Computed values

PdNiSe$_{2}$ (space group #58) by MACE-MPA-0 (machine-learned potential) => bulk elastic modulus 93 GPa
MnPd8 (space group I4/mmm) by r2SCAN => bulk elastic modulus 174 GPa
MnCrW$_{2}$ (space group #225) by r2SCAN => bulk elastic modulus 305 GPa
AlInO$_{3}$ (space group #161) by r2SCAN => bulk elastic modulus 190 GPa